{"compound": "interfacial S occupying an Ge-or-Si site in the NiSi0.5Ge0.5(10-1)/Si0.5Ge0.5(111) contact", "system": "0.94 × 10¹⁴ atoms per square centimeter", "method": "DFT (r2SCAN)", "remark": "another sort of site lies lower; an idealized interface; this method failed its lab check", "E_seg (relative to bulk Si0.5Ge0.5) [eV]": -2.97, "E_seg (relative to bulk NiSi0.5Ge0.5) [eV]": -1.81, "Schottky barrier height change for electrons relative to the clean interface [eV]": -0.06}
{"compound": "t-HfO2(001) on top of Ni(100)", "method": "r2SCAN+rVV10", "remark": "this method missed its lab check", "film's through-thickness static dielectric constant κ": 16.2}
{"compound": "Ta2Co/AlGaAs2(001)", "method": "DFT (r2SCAN)", "interfacial energy [J/m2]": 0.95}
{"compound": "C2/m CuAl(10-1) on I41md NbP(101)", "method": "r2SCAN+rVV10", "interfacial work of separation [J/m2]": 2.57, "minimum interfacial distance [angstrom]": 2.23, "interfacial contact potential [eV]": 0.00}
{"compound": "Ga0.25Al0.75P/GaP heterojunction on a (110) GaP substrate", "method": "HSE06 + SOC", "conduction band offset ΔE_c (positive if lower in the first layer) [eV]": 0.453, "valence band offset ΔE_v (positive if lower in the second layer) [eV]": -0.431, "theoretical E_g(first layer) [eV]": 2.196, "theoretical E_g(second layer) [eV]": 2.218}
{"compound": "P63/mmc AuSn(0001) on P4/nmm CaHCl(001)", "method": "r2SCAN+rVV10", "remark": "this method failed a lab check: work of separation", "interfacial work of separation [J/m2]": 0.27}
{"compound": "amorphous B0.5Ga0.5O1.29N0.14 on InGaP2", "method": "r2SCAN with hybrid band edges", "remark": "a learned potential made the glass; this method failed its lab check", "electron barrier height [eV]": 1.923, "hole barrier height [eV]": 2.654}
{"compound": "monolayer InSe supported on W(100)", "method": "r2SCAN+rVV10 with HSE06 band edges", "remark": "the sheet didn't stay whole; this method failed a lab check: a barrier's change between two contacts, against spectra", "n-type SBH [eV]": 1.01, "p-type SBH [eV]": 1.402}